DFT results

Task: estimate the PBEsol result for GaAu₂Y₃ (space group P4/mmm) (remark: without LO-TO splitting).
Answer: highest-frequency Γ mode without LO–TO splitting 166 1/cm

Q: What does PBEsol give for SnSc₄C₂Se (space group P6̄m2) (remark: without LO-TO splitting)?
A: The highest-frequency Γ mode without LO–TO splitting is 559 1/cm.

Task: estimate the PET-OMAD-S (machine-learned potential) result for WZrBaN₄ (space group P2₁/m) (remark: without LO-TO splitting).
Answer: highest-frequency Γ mode without LO–TO splitting 957 1/cm

Q: What does MACE-MPA-0 (machine-learned potential) give for RhIr₂Fe (space group Pmm2) (remark: not the ground state; without LO-TO splitting)?
A: The highest-frequency Γ mode without LO–TO splitting is 197 1/cm.

Q: What does SevenNet-0 (machine-learned potential) give for AlGa₄La (space group Cmcm) (remark: without LO-TO splitting)?
A: The highest-frequency Γ mode without LO–TO splitting is 277 1/cm.

Task: estimate the PBEsol result for AuCoHf₂ (space group P2₁/m) (remark: without LO-TO splitting).
Answer: highest-frequency Γ mode without LO–TO splitting 198 1/cm

Q: What does MACE-MPA-0 (machine-learned potential) give for PdPt₂Si₄ (space group R3̄m) (remark: without LO-TO splitting)?
A: The highest-frequency Γ mode without LO–TO splitting is 343 1/cm.

Task: estimate the PBEsol result for SnAu₂Ba (space group R3̄m) (remark: without LO-TO splitting).
Answer: highest-frequency Γ mode without LO–TO splitting 138 1/cm

Task: estimate the rVV10 result for PtSnTiSe₆ (space group P312) (remark: without LO-TO splitting).
Answer: highest-frequency Γ mode without LO–TO splitting 212 1/cm

Task: estimate the MACE-MPA-0 (machine-learned potential) result for Ti₃HfC₂N₂ (space group R3m) (remark: without LO-TO splitting).
Answer: highest-frequency Γ mode without LO–TO splitting 670 1/cm

Q: What does PBEsol give for PtCo₄Ir₃ (space group P4mm) (remark: without LO-TO splitting)?
A: The highest-frequency Γ mode without LO–TO splitting is 275 1/cm.

Q: What does PBEsol give for GaNiZr₄ (space group I422) (remark: without LO-TO splitting)?
A: The highest-frequency Γ mode without LO–TO splitting is 249 1/cm.